First-principles data

Within HSE, ZnSe (zinc selenide) (space group Fm3̄m) is found to have a DOS near EF (about ±0.2 eV) of 0.157 states/eV per atom and a mean Fermi speed of 3.835 10⁵ m/s.
wurtzite cadmium sulfide was studied in SCAN0, where its calculated Eg equals 3.02 eV. When it is measured, the band gap is 2.5 eV (wurtzite).
Within PET-OMAD-S (machine-learned potential), Al3InP2As2 (space group Pmm2) is found to have a θD^el of 358.0 K.
Within GGA-PBEsol, NiAs-type magnesium selenide is found to have a V/N of 20.2 A^3/atom.
Within r²SCAN, Zn₄P₂IBr (space group I4̄) is found to have an electron effective mass of 0.20 m_0.
LiAlS₂ (lithium aluminum disulfide) (space group R3̄m) was studied in r²SCAN, where its electron effective mass equals 0.52 m_0.
Tl₃VO₄ (thallium(I) orthovanadate) (space group Imm2) (under uniaxial strain of +0.75% in the [100] direction) was studied in GW (G₀W₀@HSE06) (remark: doubtful: the step to a band edge, which was taken from another method's bands, may not hold here), where its calculated Eg equals 3.75 eV.
Ca₃In₂Al (space group Cmmm) was studied in HSE, where its DOS near EF (about ±0.2 eV) equals 0.342 states/eV per atom.
K₂LiP (space group R3m) was studied in PET-MAD-S 1.6 (machine-learned potential) (remark: doubtful: it relaxed to a cell whose proportions differ from the given one's by over 8%), where its V/N equals 28.7 A^3/atom.
Within GGA-PBEsol, TiNbB₄ (space group Pmma) (m/n superlattice, m = 2, n = 2) is found to have a DOS near EF (about ±0.4 eV) of 0.259 states/eV per atom.
Within r²SCAN, PdAl₂ (space group I4/mmm) is found to have a V/N of 14.9 A^3/atom.
Within GGA-PBEsol, CsInZrF6 (space group C2) is found to have a V/N of 23.5 A^3/atom.
Within GGA-PBEsol, CdHgZn3Te5 (space group Imm2) is found to have a V/N of 30.3 A^3/atom.
Within PET-MAD-S 1.6 (machine-learned potential), Rb₃WO₃F₃ (space group R3) is found to have a lowest optical phonon frequency at Γ (imaginary shown as negative) of 49.92 1/cm.
Within SevenNet-l3i5 (machine-learned potential), Sr₄PbO₅ (space group I4) is found to have a bulk modulus B0 of 76 GPa.
Zr₃RhCu₂Al₃ (space group P6̄2m) was studied in MACE-MPA-0 (machine-learned potential), where its bulk modulus B0 equals 113 GPa.